DFT results

formula	space group	case	theory	result
PdPtGeSi	Pmm2, orthorhombic	fixed PdNiGeSi cell	PBEsol	average DOS within approximately ±0.2 eV of the Fermi level 0.167 states/eV per atom; mean magnitude of the group velocity on the Fermi surface 8.463 10⁵ m/s
Fe3ScC	Pm-3m	on the lattice of Fe3AlC	r²SCAN	average DOS within approximately ±0.2 eV of the Fermi level 0.817 states/eV per atom; spin polarization near the Fermi level -12.46 %; largest atomic spin magnetic moment 2.086 μB
Ni3P	Pm-3m	-	PBE	average DOS within approximately ±0.2 eV of the Fermi level 0.985 states/eV per atom; mean magnitude of the group velocity on the Fermi surface 2.229 10⁵ m/s
CsCl-type PdIn	-	-	PBEsol	average DOS within approximately ±0.2 eV of the Fermi level 0.365 states/eV per atom; mean magnitude of the group velocity on the Fermi surface 9.661 10⁵ m/s
HfMoN2	P-6m2	-	PBE	average DOS within approximately ±0.2 eV of the Fermi level 0.422 states/eV per atom; mean magnitude of the group velocity on the Fermi surface 4.915 10⁵ m/s
Ti3S4Te2	P-3m1	-	PBE+D3(BJ)	average DOS within approximately ±0.2 eV of the Fermi level 0.412 states/eV per atom
ZrTiBr3Cl3	P31m, trigonal	-	vdW-DF-C09	average DOS within approximately ±0.2 eV of the Fermi level 0.495 states/eV per atom; spin polarization near the Fermi level 77.46 %; largest atomic spin magnetic moment 0.341 μB
SmS	Fm-3m, cubic	uniaxial [110] strain of +1%	WC	average DOS within approximately ±0.2 eV of the Fermi level 3.894 states/eV per atom; mean magnitude of the group velocity on the Fermi surface 0.533 10⁵ m/s; spin polarization near the Fermi level 95.60 %; largest atomic spin magnetic moment 5.631 μB
TiV	Pmmn	-	PBE	average DOS within approximately ±0.2 eV of the Fermi level 1.366 states/eV per atom
Zr2Rh4AlBi	R-3m, rhombohedral	-	PBEsol	average DOS within approximately ±0.2 eV of the Fermi level 0.404 states/eV per atom
Pb2CGe	R3m, rhombohedral	fixed Sn2CGe cell	PBE	average DOS within approximately ±0.2 eV of the Fermi level 0.215 states/eV per atom; mean magnitude of the group velocity on the Fermi surface 5.575 10⁵ m/s
Ni2PdIn3	Cmmm, orthorhombic	under biaxial strain of +3% in the (001) plane, other dimensions fixed	PBEsol	average DOS within approximately ±0.2 eV of the Fermi level 0.548 states/eV per atom; energy relative to the unstrained structure 26.14 meV/atom; average in-plane stress (tensile positive) 7.162 GPa